{"compound": "BiInPd", "space_group": "F-43m", "method": "r2SCAN", "computed band gap with SOC [eV]": 0.00}
{"compound": "AsAuBa", "space_group": "P63/mmc", "method": "HSE06", "computed band gap with SOC [eV]": 0.00}
{"compound": "ScTaFeCo", "space_group": "P4mm", "method": "r2SCAN", "computed band gap with SOC [eV]": 0.00}
{"compound": "FeGeTa", "space_group": "Pnma", "method": "r2SCAN", "computed band gap with SOC [eV]": 0.00}
{"compound": "Sc5Rh4Ir", "space_group": "P4/mmm", "method": "r2SCAN", "computed band gap with SOC [eV]": 0.00}
{"compound": "Pd8SnTe2", "space_group": "C2/m", "method": "HSE06", "computed band gap with SOC [eV]": 0.00}
{"compound": "Pr2Tl", "space_group": "Pmmn", "method": "r2SCAN", "remark": "4f levels left out", "computed band gap with SOC [eV]": 0.00}
{"compound": "Au2InLa8", "space_group": "C2/m", "method": "r2SCAN", "computed band gap with SOC [eV]": 0.00}